DFT results

We ran DFT-r2SCAN on the (130) surface of LaSr5O6 (space group C2/m, no. 12) and found that its surface energy is 0.62 J/m².